DFT results

When KAlSe2 [I4/mcm] (+2.4% biaxial strain in the (001) plane) is calculated with PBEsol, the median energy of the optical transitions is 5.809 eV, the energy relative to the unstrained cell is 4.683 meV/atom and the mean in-plane stress, positive in tension is 1.204 GPa.
We ran r2SCAN on B4P2AsSb [P3m1] and found that its median energy of the optical transitions is 5.825 eV.
When SiGe [P-4m2] is calculated with SCAN, the median energy of the optical transitions is 3.973 eV.
When the barium lithium antimonide BaLi4Sb2 [R-3m] (+6.75% shear, axes [0001] and [11-20]) is calculated with mBJ, the median energy of the optical transitions is 3.844 eV.
We ran r2SCAN on Mg2SiS4 [P-3m1] and found that its median energy of the optical transitions is 7.596 eV.
We ran PBEsol on Al3B3N3SbP2 [P31m] (-0.75% isotropic strain within the (0001) plane) and found that its median energy of the optical transitions is 5.146 eV, its energy relative to the unstrained cell is 1.930 meV/atom and its mean in-plane stress, positive in tension is -3.030 GPa.
We ran r²SCAN+D3(BJ) on W2MoS2Se2Te2 [P3m1] (-3% isotropic strain within the (0001) plane) and found that its median energy of the optical transitions is 3.759 eV, its energy relative to the unstrained cell is 30.02 meV/atom and its mean in-plane stress, positive in tension is -7.686 GPa.
When InSO3H [P-1] is calculated with PBEsol, the median energy of the optical transitions is 7.319 eV.
We ran PBEsol on molybdic anhydride [Cc] and found that its median energy of the optical transitions is 4.481 eV.
When the sodium fluoride NaF5 [I41/amd] (at 10 gigapascals) is calculated with PBEsol, the median energy of the optical transitions is 1.358 eV.
When 4H-SnS2 [P63mc] (at 8 GPa) is calculated with LDA, the median energy of the optical transitions is 4.519 eV.
When the calcium osmium bismuth oxide Ca2OsBiO6 [R-3] (-2% isotropic strain within the (0001) plane) is calculated with HSE12 (remark: doubtful: the result may have an error that comes from the set-up or the analysis), the median energy of the optical transitions is 7.493 eV.
When rhombohedral lead(II) zirconate [R3c] is calculated with TASK, the median energy of the optical transitions is 8.035 eV.
We ran PBEsol on γ-trisilicon tetranitride (-1.5% isotropic strain within the (111) plane) and found that its median energy of the optical transitions is 10.22 eV, its energy relative to the unstrained cell is 10.03 meV/atom and its mean in-plane stress, positive in tension is -13.08 GPa.
We ran PBEsol on SrCuSeF [P4/nmm] and found that its median energy of the optical transitions is 5.119 eV.
When WSBr4 [P-1] is calculated with r²SCAN+D3(BJ), the median energy of the optical transitions is 4.006 eV.